Simulation summary

formula  space group  theory  remark  formation energy referenced to the Cmmm phases of TiTa5 and ZrTa5 [meV per atom]
ZrTiTa10  C2/m  HSE12+SOC  doubtful: it includes the strain energy of another functional's geometry  5.978